Crystal & Space group & Case & Functional & Result \\
\hline
Cu2GeTe4Zn & #7 & - & r2SCAN+rVV10 & cell volume per atom 26.7 Å³/atom \\
Ag2CdGeS4 & #33 & (011) surface plane & r2SCAN & surface energy γ 0.40 J/m2 \\
Nb12Sn3Sb & Fm-3 & - & r2SCAN & net magnetization 0.04 μB per atom \\
CaMgSn2Te4 & #99 & temperature: 300, bands: hse06, carriers: holes, doping: 19 & AMSET without the carriers' screening of phonons (r2SCAN's bands fitted to HSE06's, with spin-orbit coupling) & Seebeck coefficient calculated with AMSET at 300 K and a hole concentration of 10¹⁹ cm⁻³ 209 μV K⁻¹ \\
Cu3NaS3 & #194 & - & r2SCAN & lowest principal plasma energy 1.20 eV; ωp,mid/ωp,max (principal values) 1; integrated solar absorptance A_sol of an optically flat surface 48 %; plasmonic FOM (−Re ε/Im ε) at 1064 nm 1.91; reflectance (1064 nm) 77 %; reflectivity difference ΔR between polarisations at λ = 1064 nm 45 points \\
Cl3Na4P2Sn2 & #166 & - & r2SCAN & net magnetization 0.00 μB per atom \\
B2 HfCo & Pm-3m & - & PBEsol & bulk modulus 153 GPa \\
Ca3LaSi8 & #164 & - & r2SCAN & shear modulus μ 35 GPa; Young's modulus 90 GPa \\